DFT results

Crystal, System, Method, Remark, Binding energy (positive if bound) relative to 2 separate atoms of interstitial F 8.6 Å into the In0.5Ga0.5As (Fermi level at the VBM of In0.5Ga0.5As) [eV], Binding energy (positive if bound) relative to 2 separate atoms of interstitial F 8.6 Å into the In0.5Ga0.5As (Fermi level at mid-gap of In0.5Ga0.5As) [eV], Binding energy (positive if bound) relative to 2 separate atoms of interstitial F 8.6 Å into the In0.5Ga0.5As (Fermi level at the CBM of In0.5Ga0.5As) [eV]
interfacial As-vacancy–2F complex at the Al2O3/In0.5Ga0.5As(001) interface with As termination, "at a depth of 1.1 Å in In0.5Ga0.5As, measured from interface 1 between its upper As-terminated (001) face and Al2O3", HSE06, one site in one model; not checked against measurements, 5.07, 5.15, 4.63